SevenNet-l3i5 (machine-learned potential) run on CuIn3Sb2S2 in P-4m2 finished: bulk modulus K = 50 GPa
PET-OMat-S (machine-learned potential) run on ZrTiRuN3 in P312 finished: bulk modulus K = 250 GPa
HSE06 run on Ni2CuIn3 in P-3m1 finished: bulk modulus K = 118 GPa
PBEsol run on RbScHgBr6 in P312 finished: bulk modulus K = 13 GPa
SevenNet-0 (machine-learned potential) run on La2InAl in Fm-3m finished: bulk modulus K = 47 GPa
PBEsol run on Ti4WCu3 in P4/mmm finished: bulk modulus K = 152 GPa
SevenNet-0 (machine-learned potential) run on RbHgScF6 in P312 finished: bulk modulus K = 24 GPa
HSE06 run on SrYAlGa3 in R3m finished: bulk modulus K = 62 GPa
PET-MAD-S 1.6 (machine-learned potential) run on Cs2Sb2STe3 in P1 finished: bulk modulus K = 10 GPa
PET-OMat-S (machine-learned potential) run on ScCuAl2 in P4/mmm finished: bulk modulus K = 91 GPa
PBEsol run on ScMnFeCo3 in R3m finished: bulk modulus K = 152 GPa
rev-vdW-DF2 run on PdPtS4Cl4 in P-1 finished: bulk modulus K = 37 GPa
PET-OMat-S (machine-learned potential) run on W5MoN6 in P-62m finished: bulk modulus K = 358 GPa
SevenNet-l3i5 (machine-learned potential) run on MgZn3Se4 in P-4m2 finished: bulk modulus K = 53 GPa
PET-OMAD-S (machine-learned potential) run on Cd2GeSiAsP3 in P1 finished: bulk modulus K = 73 GPa
PBEsol run on TaNbCo2Si2 in P-4m2 finished: bulk modulus K = 214 GPa
PBEsol run on BaMgAg2In2 in P-3m1 finished: bulk modulus K = 48 GPa
PBEsol run on HfZrNi4Al2 in P-6m2 finished: bulk modulus K = 166 GPa
PBEsol run on MoAuZn in P4mm finished: bulk modulus K = 181 GPa
r2SCAN run on CaAs2 in P21/m finished: bulk modulus K = 51 GPa
PBEsol run on MgZr2Rh in P4mm finished: bulk modulus K = 99 GPa
PET-MAD-S 1.6+D3(BJ) (machine-learned potential) run on Rh3P3I5Br in P31m finished: bulk modulus K = 40 GPa
PET-MAD-S 1.6 (machine-learned potential) run on TiZrSn2As2 in P4mm finished: bulk modulus K = 102 GPa
PBEsol run on HfSeH2 in R3m finished: bulk modulus K = 115 GPa